MGGAC gives TaPtSi (P-62m, No. 189) a density of states within about 0.2 eV of the Fermi level of 0.562 states/eV per atom.
r²SCAN predicts that Au3Ag4Cu2Sb3 (P3m1, No. 156) has a density of 10.93 g/cm³, a mean distance to the nearest neighbour of 2.777 Å, a lattice constant a of 3.171 Å, a lattice constant c of 26.43 Å and a mean distance from the Sb site to its 12 nearest neighbours of 3.069 Å.
r²SCAN predicts that ScZrNO2 (I212121) (at 8 GPa) has a volume of 12.1 Å³ per atom.
r²SCAN predicts that LaAuCuGa2 (P4/nmm) (+1% biaxial strain in the (001) plane) has a strain normal to the (001) plane of -1.069 %.
HSE06+D3 gives C2H6Hg (P2_1/c, No. 14) (at 1.5 GPa) (remark: doubtful) a hole mass (harmonic mean over directions) of 1.715 m_e.
OFR2 predicts that NbMnPd6 (P4/mmm, No. 123) (at 10 GPa) has a magnetic moment of 0.57 μB per atom.
HSE gives PdAuSb4 (P4/mmm) a density of states within about 0.2 eV of the Fermi level of 0.296 states/eV per atom.
PET-MAD-S 1.6 (machine-learned potential) gives K2LiGaF6 (Fm-3m, No. 225) a bulk modulus of 55 GPa.